DFT results

- Ba3SiO5 [I4/mcm, no. 140], gap: HSE06, wavelength: 589, thickness: 500: r2SCAN with independent particles and HSE06's gap, where absorption reaches 1 per μm (remark: 0.51 eV above the gap) absorption onset (α = 1 μm⁻¹) 5.55 eV
- CdZn2O3 [Imm2, no. 44], gap: own, wavelength: 1390, thickness: 500: r2SCAN+rVV10 with independent particles and r2SCAN+rVV10's gap, where absorption reaches 1 per μm absorption onset (α = 1 μm⁻¹) 0.55 eV
- zircon-type CeSiO4, gap: HSE06, wavelength: 589, thickness: 500: r2SCAN with independent particles and HSE06's gap, where absorption reaches 1 per μm (remark: by direct transitions alone, 0.06 eV above the indirect gap) absorption onset (α = 1 μm⁻¹) 3.39 eV
- Hf15SiO32 [P1, no. 1], gap: HSE06, wavelength: 589, thickness: 500: r2SCAN with independent particles and HSE06's gap, where absorption reaches 1 per μm absorption onset (α = 1 μm⁻¹) 5.97 eV
- Li3Zn3Ti6O16 [P21], gap: HSE06, wavelength: 589, thickness: 500: r2SCAN+U with independent particles and HSE06's gap, where absorption reaches 1 per μm (remark: by direct transitions alone, 0.20 eV above the indirect gap) absorption onset (α = 1 μm⁻¹) 1.69 eV
- C7H2N2S2F3 [P-1], gap: HSE06, wavelength: 589, thickness: 500: r2SCAN with independent particles and HSE06's gap, where absorption reaches 1 per μm (remark: by direct transitions alone, 0.02 eV above the indirect gap) absorption onset (α = 1 μm⁻¹) 1.92 eV